Calculated properties

Crystal & Case & Method & Remark & Result \\
\hline
hydroxylated α-Al2O3(0001) (15.3 bridging OH per nm²) with adsorbed F2 & coverage 0.73 per nm², reacted: split into F (on O) and HF (with H from the surface, unbound), 1 F-F bond opened & r2SCAN+rVV10 & - & adsorption energy contribution from nonlocal vdW correlation -0.13 eV \\
amorphous SiO2 with free OH at a surface density of 1.4 groups/nm² & one impact of a neutral 25 eV Ar atom, incident along the normal, aimed at a point 0.1 Å from the middle of the widest gap between the top atoms, on a line that passes 0.78 Å from O 3.4 Å below the top and 1.48 Å from Si 3.7 Å below the top, slab at 0 K, depths below the host's highest atom, negative above it & r2SCAN molecular dynamics & the total energy wasn't well conserved; one trajectory, not a mean; a learned potential made the glass & PE gain (t = 1.2 fs) -0.03 eV; PE gain (t = 7.1 fs) 0.02 eV; PE gain (t = 13 fs) 0.36 eV; PE gain (t = 19.1 fs) 2.15 eV; PE gain (t = 25.6 fs) 7.47 eV; PE gain (t = 27.1 fs) 8.15 eV \\
non-crystalline InGaZnO4 formed by cooling at 3 kelvin per picosecond & O atom (bonded to 3 In and 1 Zn at 2.02 to 2.35 Å), defect-free, quenched sample 1 & LAK on r2SCAN geometries & such values missed their lab check; a learned potential made the glass & ¹⁷O NMR quadrupolar coupling parameter C_Q -1.85 MHz \\
amorphous 2:1:2 indium-gallium-zinc oxide & O atom (bonded to 2 In, 1 Ga and 1 Zn; 3.67 Å from the defect) at interstitial H (charge -1; as a hydroxyl; nearest metals Ga at 2.3 Å, In at 2.4 Å, In at 2.6 Å, Zn at 2.7 Å and In at 2.9 Å) & HSE06 on r2SCAN geometries & such values missed their lab check; a learned potential made the glass; metals trap two of the electrons, and in HSE06 such forms are almost never as stable as charge +1 & ¹⁷O NMR quadrupolar coupling parameter C_Q -1.90 MHz \\